Compound & Space group & Functional & E$_{form}$ [eV/atom] \\
\hline
Sr$_{2}$RuH$_{6}$ & Fm-3m, cubic & r²SCAN & -0.70 \\